Calculated properties

compound  space group  functional  result
Y3AgSn3  #12  DFT-r2SCAN  nearest neighbours (Ag–Sn) 2.72 Å; nearest neighbours (Sn–Sn) 2.93 Å; nearest neighbours (Y–Sn) 3.09 Å
Ag2ZrSe3  #1  DFT-r2SCAN  nearest neighbours (Ag–Se) 2.59 Å; nearest neighbours (Zr–Se) 2.66 Å
MgAu4Zn2Al  R-3m  DFT-r2SCAN  nearest neighbours (Au–Al) 2.64 Å; nearest neighbours (Au–Zn) 2.69 Å; nearest neighbours (Mg–Au) 2.80 Å
RbK2(CO3)2  R-3m  DFT-r2SCAN  nearest neighbours (C–O) 1.28 Å; nearest neighbours (K–O) 2.85 Å; nearest neighbours (Rb–O) 2.85 Å
ZrVAg  P4/nmm  DFT-r2SCAN  nearest neighbours (V–V) 2.59 Å; nearest neighbours (Ag–Ag) 2.87 Å; nearest neighbours (Zr–V) 2.89 Å
C12H15ClN4O8  P-1  r2SCAN+rVV10  nearest neighbours (H–N) 1.05 Å; nearest neighbours (C–H) 1.08 Å; nearest neighbours (O–N) 1.23 Å; nearest neighbours (C–O) 1.24 Å; nearest neighbours (C–C) 1.37 Å; nearest neighbours (C–Cl) 1.81 Å
Hf4IrCu  #65  DFT-r2SCAN  nearest neighbours (Hf–Cu) 2.82 Å; nearest neighbours (Hf–Ir) 2.82 Å
K2BaCdAs2  #26  r2SCAN+rVV10  nearest neighbours (Cd–As) 2.81 Å; nearest neighbours (K–As) 3.18 Å; nearest neighbours (Ba–As) 3.25 Å
Ta6CoAs2  #189  DFT-r2SCAN  nearest neighbours (Ta–Co) 2.45 Å; nearest neighbours (Ta–As) 2.69 Å
AgTi2S4  Fd-3m  DFT-r2SCAN  nearest neighbours (Ag–S) 2.44 Å; nearest neighbours (Ti–S) 2.46 Å
C12H9ClN4O6  #4  r2SCAN+rVV10  nearest neighbours (H–N) 1.01 Å; nearest neighbours (H–O) 1.05 Å; nearest neighbours (C–H) 1.08 Å; nearest neighbours (C–O) 1.22 Å; nearest neighbours (O–N) 1.22 Å; nearest neighbours (C–N) 1.33 Å
half-Heusler TmNiBi  -  DFT-r2SCAN  nearest neighbours (Ni–Bi) 2.76 Å; nearest neighbours (Tm–Ni) 2.76 Å